Task: estimate the r²SCAN+SOC result for a Ga-on-Sn substitution (Ga(Sn)) in SnSi3CGe3 [R3m] (1 in 4) (remark: doubtful: it includes the strain energy of another functional's geometry).
Answer: energy of substitution 0.00 eV

Task: estimate the HSE06 result for a neutral Se-on-S antisite (Se(S)) (site 2 of 2) in Pb6S3Se2Te [P-3m1] (36-atom cell).
Answer: theoretical maximum gap around the Fermi energy 0.786 eV and theoretical E_LUMO − E_HOMO 0.786 eV

Task: estimate the HSE06 result for Zr4BTe4(0 1 0) [C2/m] (5.6 Å film) (remark: doubtful: it includes the strain energy of another functional's geometry).
Answer: surface energy γ 1.04 J m-2

Task: estimate the LDA result for a 2D form of AuHS [Aem2] (1 layer) (remark: doubtful: it includes the strain energy of another functional's geometry).
Answer: ΔHf -0.10 eV/atom

Task: estimate the r2SCAN result for ordered Cd0.4Hg0.6Se0.2Te0.8 [C2].
Answer: average distance between Cd and its 4 nearest neighbours 2.798 Å and average distance between Hg and its 4 nearest neighbours 2.819 Å

Q: What does HSE06 give for a neutral C vacancy defect (Vac(C)) in Y8CN3 [R-3m] (48-atom cell, from the pure elements) (remark: doubtful: it includes the strain energy of another functional's geometry)?
A: The ΔEf is 2.31 eV.

Q: What does LC-ωPBE give for a Zr-on-Ti substitution (Zr(Ti)) in orthorhombic BaTiO3 (25% Zr) (remark: doubtful: the cells may differ in a second way, such as a distortion that only some of them made, so their differences needn't come from the stated change)?
A: The theoretical maximum gap around the Fermi energy is 9.692 eV and the theoretical E_LUMO − E_HOMO is 9.692 eV.
In experiments on undoped BaTiO3 (tetragonal, P4mm), the band gap is 3.2 eV.

Q: What does HSE06 give for a Te-on-Br substitution (Te(Br)) in a sheet of LuOBr (12.5% Te) (remark: doubtful)?
A: The work function Φ is 5.77 eV.

Q: What does r2SCAN give for the (010) surface of Mg2CdHgSe4 [Cm] (10.7 Å film)?
A: The electron affinity χ is 4.11 eV.

Q: What does PBEsol give for the (110) surface of NbMo3 [Fm-3m] (4.5 Å film)?
A: The DOS within ~0.2 eV of EF is 1.095 states/eV per atom.

Q: What does PBEsol give for a Ca-on-Eu substitution (Ca(Eu)) in EuNiSi2 [Cmcm] (1 in 8) (remark: not the ground state)?
A: The DOS within ~0.4 eV of EF is 1.636 states/eV per atom, the spin polarization near the Fermi level is 74.19 %, the total spin moment per cell is 46.84 μB and the maximum local spin moment is 6.584 μB.

Task: estimate the HSE06 result for a 2D form of TiCr3Te8 [R-3m] (2 layers).
Answer: maximum local spin moment 3.225 μB